First-principles data

According to HSE06 hybrid DFT, Ba4FKO14Ti5 (space group P4/mmm, #123) has a calculated band gap with spin-orbit coupling of 2.56 eV.
According to r2SCAN+rVV10, ClH2Y (space group R-3m, #166) has an electron effective mass of 1.00 m_e.
At the r2SCAN meta-GGA level, Ca2LaSi4 (space group Immm, #71) shows a mean Bader charge (Ca) of 1.32 e, a mean Bader charge (La) of 1.35 e and a mean Bader charge (Si) of -1.00 e.
According to HSE06 hybrid DFT, CrF6U (space group C2/m, #12) has a calculated least direct gap of 2.39 eV.
According to r2SCAN+rVV10, Bi2GeLa4Se (space group P2/m, #10) has a formation energy of -1.47 eV/atom.
According to r2SCAN+rVV10, LiPb2Te4Y (space group P2/m, #10) has a volume of 31.4 Å³/atom.
According to r2SCAN meta-GGA, Ge3Ta5 (space group I4/mcm, #140) has an interband ε2 (3 eV) of 17 and an interband ε2 (5 eV) of 12.
According to r2SCAN meta-GGA, Mo2ScY (space group P4mm, #99) has a mean Bader basin volume (Y) of 20.4 Å³, a mean Bader basin volume (Sc) of 15.8 Å³ and a mean Bader basin volume (Mo) of 24.3 Å³.
According to r2SCAN meta-GGA, InNi5Si (space group P4/mmm, #123) has a permittivity at 633 nm (ε1) of -8.8 and a permittivity at 633 nm (ε2) of 17.
At the r2SCAN meta-GGA level, Y3PdCu2Al3 (space group P-62m) shows an electrons per atom (filled shells, Y 4d) of 2.1, a band centre from the Fermi level (filled shells, Y 4d) of -2.02 eV, an electrons per atom (filled shells, Pd 4d) of 9.3, a band centre from the Fermi level (filled shells, Pd 4d) of -3.76 eV, an electrons per atom (filled shells, Cu 3d) of 9.7 and a band centre from the Fermi level (filled shells, Cu 3d) of -3.30 eV.
According to r2SCAN+rVV10, Ag2HgS2SnTe2 (space group Fmm2, #42) has an interband ε2 (3 eV) of 5.1 and an interband ε2 (5 eV) of 7.1.
At the r2SCAN+rVV10 shifted to the HSE06 gap level, Cl6In2KSc (space group R-3, #148) shows a refractive index at 589 nm (across c) of 1.97 and a refractive index at 589 nm (along c) of 1.99.
According to r2SCAN meta-GGA, Au4BaGe12 (space group Im-3, #204) has a permittivity at 633 nm (ε1) of 1.2 and a permittivity at 633 nm (ε2) of 36.
At the r2SCAN meta-GGA level, Ni2Sc3 (space group R-3, #148) shows a wavelength (dip in reflectance) of 440 nm and a reflectance (dip in reflectance) of 49 %.
At the HSE06 hybrid DFT level, H4LiO14P4V (space group P-1, #2) shows a calculated least direct gap of 3.62 eV.
According to r2SCAN meta-GGA, B4Ca2Ir5 (space group Fmmm, #69) has a mean interband ε2 from 800 to 2500 nm of 17.
According to r2SCAN meta-GGA, Cu4Pt3 (space group R3, #146) has a mean Bader charge (Pt) of -0.40 e and a mean Bader charge (Cu) of 0.30 e.
At the r2SCAN meta-GGA level, Ti2Ir2Cu2GaAl (space group P-4m2) shows a unscreened plasma energy of free electrons of 3.82 eV, a lowest plasmon of 16.34 eV, a sunlight absorbed by an opaque piece of 50 %, a daylight through a 10 nm film of 22 %, a width of hyperbolic range of 0.00 eV and a mean interband ε2 from 800 to 2500 nm of 12.
According to r2SCAN meta-GGA, Ga2MgSrZn2 (space group P-3m1, #164) has a resistivity times mean free path along worst axis of 19.7 ×10⁻¹⁶ Ω m².
At the r2SCAN+rVV10 level, CeRb2S6U2 (space group C2/m, #12) shows a mean Bader basin volume (Rb) of 29.1 Å³, a mean Bader basin volume (Ce) of 20.8 Å³, a mean Bader basin volume (U) of 20.7 Å³ and a mean Bader basin volume (S) of 34.2 Å³.
According to r2SCAN shifted to the HSE06 gap, TiO(SO4)·H2O (space group P212121, #19) has a refractive index at 589 nm (along a) of 1.98, a refractive index at 589 nm (along b) of 1.75 and a refractive index at 589 nm (along c) of 1.86.
At the r2SCAN+U level, IrO6PuRb (space group C2/m, #12) shows a field gradient Vzz (Rb) of -0.58 ×10²¹ V/m², a field gradient's asymmetry (Rb) of 0.85, a quadrupole coupling size (Rb) of 1.86 MHz and a highest NQR line (Rb) of 1.04 MHz.
According to r2SCAN+rVV10, Au2Cs2SSe (space group Amm2, #38) has a mean Bader charge (Cs) of 0.80 e, a mean Bader charge (Au) of -0.11 e, a mean Bader charge (Se) of -0.64 e and a mean Bader charge (S) of -0.74 e.
According to r2SCAN+rVV10, B1 neodymium monotelluride has a shear modulus of 24.6 GPa, a Young's modulus of 65.6 GPa, a Poisson ratio of 0.33, a density of 7.13 g/cm³, a hydrostatic bulk modulus of 65.5 GPa and a universal anisotropy index of 9.2. Experimentally, it has a density of 7.4 g/cm³ (cubic, theoretical density).